First-principles data

Task: estimate the transition-state theory on r2SCAN+rVV10 result for the reaction Ru(dmbd)(CO)2* + H2 → Ru(dmbd)(CO)2(H2) (which leaves the surface) on noncrystalline HfO2 having OH at an areal density of 6.7 per nm², plus the surface species produced by Ru(dmbd)(CO)3 → Ru(dmbd)(CO)2* + CO (in-plane cell area 1.19 nm², pressure of the gas 10 Pa) (remark: not checked against measurements; one patch of a glass that a learned potential made; the precursor's own reaction is doubtful).
Answer: log10 of the net rate per site in s⁻¹, ignoring competing reactions (150 °C) -4.2, log10 of the net rate per site in s⁻¹, ignoring competing reactions (250 °C) -2.6, log10 of the net rate per site in s⁻¹, ignoring competing reactions (350 °C) -1.5 and log10 of the net rate per site in s⁻¹, ignoring competing reactions (450 °C) -0.7